Computed values

Compound; Space group; Functional; Theoretical band gap [eV]
rhombohedral LaLi2CsI6; R3; LC-ωPBE; 9.27